Relaxed structures from a DFT study of these cases:
- bulk monoclinic (P21/c) HfO2; clamped to the polar phase's lattice in its (001) plane, twofold axis a along the polar phase's long axis
- bulk CsCl-type RuAl; stress-free
- a shorted capacitor of monoclinic (P21/c) HfO2 (001) between RuAl(110) electrodes; 8 cation planes thick, clamped to the polar phase's lattice, twofold axis a along the polar phase's long axis, CsCl-type RuAl strained to fit the film, abrupt single-domain model

They can include metastable forms, forms that only their symmetry keeps from distorting, and reference structures, such as a clean host or a free molecule. Many lattices were held, and may come from another functional. Learned potentials proposed many of the starting structures, and made any amorphous part.

A periodic stack of film and electrode (30 Al, 48 Hf, 96 O and 30 Ru atoms), relaxed in r2SCAN+rVV10 with its third lattice vector free:
204
Lattice="5.2214 0 0 0 15.0354 0 0.1125 -4.879 31.6933" pbc="T T T"
Hf 2.823 2.401 0.104
Hf 2.785 7.329 0.093
Hf 2.762 12.477 0.21
O 1.807 4.086 0.419
O 1.691 9.059 0.38
O 1.623 14.069 0.498
O 3.89 10.888 1.029
O 3.871 0.815 1.08
O 3.95 5.827 1.229
O 1.222 6.363 1.29
O 1.189 11.382 1.318
O 1.19 1.37 1.366
O 3.372 3.064 2.123
O 3.402 8.111 2.063
O 3.405 13.156 2.112
Hf 2.375 4.833 2.338
Hf 2.343 9.817 2.278
Hf 2.332 -0.136 2.366
Hf 4.965 6.988 2.742
Hf 4.976 12.014 2.741
Hf 4.97 2.014 2.76
O 0.758 3.746 2.986
O 0.776 8.735 2.97
O 0.78 13.751 3.012
O 3.837 0.456 3.731
O 3.83 10.475 3.681
O 3.832 5.444 3.773
O 1.327 0.979 3.948
O 1.33 5.991 3.924
O 1.326 10.993 3.907
O 4.412 2.688 4.727
O 4.374 7.712 4.679
O 4.399 12.703 4.703
Hf 0.184 -0.573 4.932
Hf 0.188 4.451 4.935
Hf 0.184 9.453 4.898
Hf 2.796 6.601 5.347
Hf 2.79 11.612 5.32
Hf 2.799 1.602 5.353
O 1.797 3.354 5.566
O 1.766 8.347 5.561
O 1.791 13.37 5.554
O 3.933 0.051 6.329
O 3.928 10.071 6.303
O 3.938 5.058 6.352
O 1.218 0.58 6.52
O 1.219 5.593 6.531
O 1.214 10.603 6.502
O 3.361 2.29 7.31
O 3.38 7.314 7.286
O 3.36 12.309 7.283
Hf 2.362 -0.968 7.504
Hf 2.359 4.049 7.526
Hf 2.352 9.06 7.498
Hf 4.975 1.201 7.933
Hf 4.965 6.204 7.946
Hf 4.966 11.22 7.914
O 0.749 12.979 8.124
O 0.752 2.958 8.153
O 0.767 7.95 8.156
O 3.83 -0.342 8.91
O 3.825 4.658 8.943
O 3.829 9.674 8.906
O 1.329 0.186 9.098
O 1.321 5.194 9.131
O 1.321 10.205 9.098
O 4.412 1.894 9.893
O 4.378 6.913 9.884
O 4.397 11.921 9.86
Hf 0.184 -1.361 10.079
Hf 0.187 3.651 10.122
Hf 0.184 8.659 10.095
Hf 2.796 0.81 10.511
Hf 2.794 5.802 10.545
Hf 2.799 10.821 10.504
O 1.796 2.565 10.744
O 1.787 12.578 10.711
O 1.766 7.546 10.755
O 3.944 -0.731 11.485
O 3.94 4.259 11.54
O 3.931 9.272 11.501
O 1.226 -0.207 11.675
O 1.22 4.791 11.744
O 1.225 9.804 11.697
O 3.399 11.544 12.422
O 3.365 1.501 12.473
O 3.374 6.511 12.48
Hf 2.376 -1.746 12.656
Hf 2.36 3.249 12.725
Hf 2.342 8.251 12.696
Hf 4.988 0.425 13.088
Hf 4.959 10.418 13.092
Hf 4.949 5.391 13.152
O 0.759 2.18 13.348
O 0.805 12.153 13.316
O 0.756 7.142 13.357
O 3.848 -1.118 14.057
O 3.819 8.882 14.084
O 1.348 -0.605 14.247
O 3.804 3.856 14.153
O 1.306 9.397 14.315
O 1.288 4.396 14.379
O 4.429 1.114 15.036
O 4.325 11.173 14.974
O 4.334 6.12 15.074
Hf 0.199 -2.152 15.221
Hf 0.165 7.844 15.298
Hf 0.206 2.841 15.366
Hf 2.827 0.047 15.666
Hf 2.809 10.019 15.686
Hf 2.762 4.997 15.762
O 1.806 1.769 15.943
O 1.718 6.741 15.968
O 1.684 11.706 15.987
O 3.969 -1.514 16.628
O 3.931 8.515 16.666
O 1.272 -1.002 16.787
O 3.949 3.485 16.765
O 1.248 9.022 16.959
O 1.257 3.956 17.092
O 3.575 10.886 17.538
O 3.54 0.777 17.587
O 3.344 5.796 17.637
Hf 2.412 -2.505 17.821
Hf 2.287 7.461 17.946
Hf 2.482 2.417 18.04
Hf 5.088 -0.389 18.207
Hf 4.979 9.711 18.223
Hf 4.892 4.722 18.279
O 0.604 6.493 18.492
O 0.933 1.295 18.573
O 1.061 11.21 18.703
O 3.824 -1.767 19.238
O 3.608 8.464 19.21
O 1.412 -1.391 19.289
Ru 3.624 3.647 20.523
Al 1.214 11.116 20.546
Ru 1.703 1.229 20.65
Ru 0.394 6.098 20.598
Al 2.638 -1.234 20.684
Ru 1.949 8.674 20.707
Ru 5.2 -1.31 20.845
Al 4.308 1.236 20.838
Al 1.02 3.659 20.839
Al 4.612 8.396 20.767
Al 2.95 6.059 20.893
Ru 3.857 11.092 21.038
Ru 5.266 9.926 22.642
Ru 1.795 -2.571 22.675
Ru 3.505 -0.054 22.802
Al 0.93 -0.048 22.842
Ru 0.1 2.413 22.827
Al 2.695 2.419 22.792
Al 4.543 4.885 22.768
Al 1.093 7.378 22.775
Ru 3.703 7.391 22.839
Ru 1.913 4.911 22.861
Al 2.63 9.904 22.857
Al 4.399 -2.463 22.954
Al 2.676 -1.344 24.833
Ru 1.888 8.655 24.847
Al 0.919 11.148 24.821
Ru 0.09 -1.317 24.927
Ru 1.846 1.161 24.939
Al 4.454 1.18 24.881
Al 1.01 3.657 24.905
Ru 3.625 3.654 24.864
Ru 0.159 6.161 24.865
Al 2.784 6.162 24.924
Al 4.5 8.696 24.869
Ru 3.532 11.183 24.885
Al 1.037 7.443 26.844
Ru 1.776 -2.599 26.881
Ru 3.6 -0.097 26.92
Al 4.515 4.912 26.934
Ru 5.28 9.908 26.938
Al 4.397 -2.638 26.974
Al 0.979 -0.071 27.029
Ru 0.13 2.423 26.98
Al 2.759 2.422 27.001
Ru 1.917 4.908 26.97
Ru 3.656 7.428 27.017
Al 2.673 9.919 26.96
Al 0.919 -3.867 28.849
Al 2.608 -1.316 28.79
Al 4.558 1.092 28.896
Al 1.129 3.608 28.938
Ru 1.716 8.588 28.943
Al 2.941 6.043 28.966
Ru 0.23 6.251 28.97
Ru 3.556 -3.864 29.084
Ru 5.226 -1.444 29.147
Ru 3.714 3.71 29.112
Ru 1.877 1.212 29.216
Al 4.339 8.743 29.166
O 1.888 6.629 30.379
O 1.745 -3.602 30.51
O 3.708 1.01 30.492
O 4.454 8.587 31.103
O 4.412 3.621 31.178
O 4.683 -1.576 31.267
Hf 0.264 5.282 31.44
Hf 0.259 -4.696 31.513
Hf 0.274 0.253 31.497
